Computed values

We ran TPSS on Pt4BiSb3As4 [R3] and found that its 589 nm reflectivity is 57.73 %, its RI at 589 nm is 5.088, its extinction coefficient k at 589 nm is 3.330, its RI at 193 nm is 1.375 and its extinction coefficient k at 193 nm is 2.361.

When a neutral N monovacancy in Al4CN2O [I-42m, no. 121] (40-atom simulation cell, with respect to the elemental phases) is calculated with r²SCAN+D3(BJ), the defect formation enthalpy ΔHf is 6.1 eV.

When a substitutional Cu impurity at the Ti site (15-fold site) in Ti5Ge3 [P6_3/mcm, no. 193] (site fraction 1/20) is calculated with SevenNet-l3i5 (machine-learned potential), the substitution energy E_sub is 1.5 eV.

When ordered MoAs0.25P0.75 [Pm, no. 6] is calculated with r2SCAN meta-GGA, the calculated E_gap is 0.0 eV.